DFT results

formula, space group, case, theory, result
Ir11PdTa4, "Ama2, orthorhombic", distant dopant pair, rev-vdW-DF2, density of electronic states g(E) within roughly 0.4 eV on either side of the Fermi level 0.403 states/eV per atom
AgLiMnAsTe4, I-4, -, AM05, density of electronic states g(E) within roughly 0.4 eV on either side of the Fermi level 0.294 states/eV per atom; spin polarization P close to the Fermi level 47.64 %; largest single-site spin moment (m_max) 4.050 μ_B